{"compound": "La4CuN", "space_group": "Pmmn, orthorhombic", "method": "r2SCAN meta-GGA", "net magnetic moment μ [Bohr magnetons per atom]": 0.00}
{"compound": "Y3Mg3PdCu2", "space_group": "P-62m, hexagonal", "method": "r2SCAN meta-GGA", "volume [Å³/atom]": 21.5}
{"compound": "Sr2MnO4", "space_group": "P21/c", "method": "r2SCAN+U", "effective hole mass along a direction 10° from the a axis [m_e]": 16, "mh* (10° from c*) [m_e]": 19, "hole eff. mass (b direction) [m_e]": 23}
{"compound": "CrFe2SnC", "space_group": "C2/m", "method": "r2SCAN meta-GGA", "incompressibility [GPa]": 128}
{"compound": "LaCo2Al10", "space_group": "Cmcm", "method": "r2SCAN meta-GGA", "electron occupation of the 5d subshell per lanthanum atom": 2.7, "occupied La 5d band center relative to the Fermi level [eV]": -3.10, "electron occupation of the 4f subshell per lanthanum atom": 0.2, "occupied La 4f band center relative to the Fermi level [eV]": -1.85, "electron occupation of the 3d subshell per cobalt atom": 8.1, "occupied Co 3d band center relative to the Fermi level [eV]": -2.09}
{"compound": "AgCN", "space_group": "R3m", "method": "r2SCAN+rVV10 shifted to the HSE06 gap", "static refractive index n(0)": 1.91, "high-frequency dielectric constant": 3.66, "optical constant n at 589 nm": 1.96, "long-wavelength birefringence": 0.361, "Δn at 589 nm": 0.377, "V-number": 28, "experiment": "refractive index 1.94 (trigonal, at 589 nm, along c)"}
{"compound": "Y6AuZn2", "space_group": "Immm, orthorhombic", "method": "r2SCAN meta-GGA", "electron occupation of the 4d subshell per yttrium atom": 2.2, "occupied Y 4d band center relative to the Fermi level [eV]": -1.26, "electron occupation of the 5d subshell per gold atom": 9.5, "occupied Au 5d band center relative to the Fermi level [eV]": -4.83, "electron occupation of the 3d subshell per zinc atom": 9.9, "occupied Zn 3d band center relative to the Fermi level [eV]": -7.18}
{"compound": "Sm3Ni6Ga2", "space_group": "Im-3m, cubic", "method": "r2SCAN meta-GGA", "unscreened free-carrier plasma energy ħω_p [eV]": 2.04, "ħω of the lowest plasmon [eV]": 14.02, "localised surface plasmon Q factor (−ε1/ε2) for 633 nm light": 0.57, "αs (opaque sample) [%]": 38, "daylight transmittance of a 10 nm film [%]": 23, "average imaginary part of the interband relative permittivity (800–2500 nm)": 48}